First-principles data

tetragonal AgAlCd2O4 (space group #121) by r²SCAN + SOC (remark: The undoped crystal's own electrons and holes change the coefficient by 10 μV/K or more up to 10¹⁸ per cm³ at 300 K, up to 10²⁰ at 600 K and up to 10²⁰ at 900 K, and the second set's often at heavier doping and lower temperature too. Those values, of which some even have their sign reversed, hang on the gap, and on giving electrons and holes the same relaxation time. r2SCAN usually makes a gap too narrow. HSE06 gives these bands a gap of 1.34 eV) → undoped Seebeck coefficient with scattering by density of states (300 K) -367 μV/K, undoped Seebeck coefficient with scattering by density of states (600 K) -177 μV/K, undoped Seebeck coefficient with scattering by density of states (900 K) -127 μV/K